DFT results

When CaPd4O8 [R-3m] (+1.5% biaxial strain in the (0001) plane) is calculated with DFT (r2SCAN), the average volume per atom is 14 Å³/atom.
When CrTi2HfN4 [No. 65] ([010] axis strained uniaxially by -1%) is calculated with DFT (PBEsol), the average volume per atom is 9 Å³/atom.
When Mo3Ir4Co [No. 35] is calculated with r2SCAN+rVV10, the average volume per atom is 14 Å³/atom.
We ran MS1 on In2BiSbO8 [No. 71] and found that its average volume per atom is 13 Å³/atom.